{"formula": "Sr2AgCuSe2F2", "sg": "P-4m2", "case": "electrons", "xc": "r2SCAN + spin-orbit coupling", "thermoelectric power at 600 K and a carrier density of 1e+18 cm⁻³ [μV K⁻¹]": -432, "thermoelectric power at 600 K and a carrier density of 1e+19 cm⁻³ [μV K⁻¹]": -240, "thermoelectric power at 600 K and a carrier density of 1e+20 cm⁻³ [μV K⁻¹]": -88}
{"formula": "CrO₉P₃", "sg": "Cc, #9", "xc": "r2SCAN+U", "distance between the nearest phosphorus and oxygen atoms [Å]": 1.48, "distance between the nearest chromium and oxygen atoms [Å]": 1.96}
{"formula": "B₆O₁₆Si₂Sr₃", "sg": "P-1, #2", "case": "evaluated at temperature T = 300 K", "xc": "r²SCAN", "phonon thermal conductivity along the a axis [W/m-K]": 5.5, "lattice thermal conductivity along [010] [W/m-K]": 3.1, "κL,c [W/m-K]": 5.9}
{"formula": "CuInMg₂Se₄", "sg": "Cm, #8", "xc": "HSE06 + spin-orbit coupling", "Seebeck coefficient S of the undoped material at 600 K [μV K⁻¹]": -584, "Seebeck coefficient S of the undoped material at 900 K [μV K⁻¹]": -398}
{"formula": "chalcopyrite GaLiTe₂", "sg": "I-42d, #122", "case": "evaluated at temperature T = 300 K", "xc": "r2SCAN+rVV10", "3rd-order/2nd-order force ratio in percent for thermal displacements with classical statistics": 22, "100 × τ_4ph⁻¹/τ_total⁻¹ for heat-carrying modes": 20, "tunnelling contribution as a percentage of thermal conductivity": 1}
{"formula": "F₆RhRu", "sg": "R-3, #148", "xc": "r²SCAN", "vibrational free energy at 50 K [meV per atom]": 60, "vibrational free energy at 100 K [meV per atom]": 58, "vibrational free energy at 200 K [meV per atom]": 49, "vibrational free energy at 298 K [meV per atom]": 31, "vibrational free energy at 600 K [meV per atom]": -59, "vibrational free energy at 1000 K [meV per atom]": -236}
{"formula": "La₂RhRu₃Si₄", "sg": "P-4m2, #115", "xc": "r²SCAN", "intraband plasma frequency Ωp [eV]": 3.9, "⟨v_F²⟩^(1/2) [×10⁶ m/s]": 0.49, "spin-summed density of states at the Fermi energy [per eV per atom]": 0.42, "electron-phonon interaction constant λel-ph": 0.29, "electron–phonon transport coupling constant λtr": 0.31, "phonon energy at which the cumulative transport electron-phonon coupling reaches half its total [meV]": 16}
{"formula": "Br₄K₂Zn", "sg": "P2₁, #4", "case": "electrons", "xc": "r2SCAN + spin-orbit coupling", "peak relaxation-time-normalized power factor at room temperature [×10¹⁰ W/(m K² s)]": 2.6, "peak relaxation-time-normalized power factor at 600 K [×10¹⁰ W/(m K² s)]": 7.0, "peak relaxation-time-normalized power factor at 900 K [×10¹⁰ W/(m K² s)]": 12}
{"formula": "BeKO₄P", "sg": "Pna2₁, #33", "xc": "r²SCAN", "calculated Eg (nonpolar reference) [eV]": 5.65}
{"formula": "sillimanite (Al₂O₅Si)", "sg": "Pnma, #62", "xc": "r²SCAN", "Al RMS displacement per axis at 0 K [Å]": 0.042, "Si RMS displacement per axis at 0 K [Å]": 0.039, "O RMS displacement per axis at 0 K [Å]": 0.053}
{"formula": "LaMoO₆Sc", "sg": "P312, #149", "xc": "r²SCAN", "ωLO,max [cm^-1]": 737}
{"formula": "tetragonal Ba2YCu3O6", "sg": "P4/mmm", "xc": "r²SCAN", "Ba RMS displacement per axis at 298 K [Å]": 0.087, "Y RMS displacement per axis at 298 K [Å]": 0.072, "Cu RMS displacement per axis at 298 K [Å]": 0.086, "O RMS displacement per axis at 298 K [Å]": 0.095}